## In$_{7}$P$_{3}$As$_{4}$ (space group No. 146), germanium substitutional on arsenic (site 2 of 2), 1 in every 8 substituted
HSE06 results
calculated widest gap near the Fermi level: 0.566 eV
calculated gap between filled and empty levels: 0.000 eV

## RbKAgP (space group Amm2), Na substituting for Rb, 1 in 8
DD-RSH-CAM results
calculated widest gap near the Fermi level: 2.247 eV
calculated gap between filled and empty levels: 2.247 eV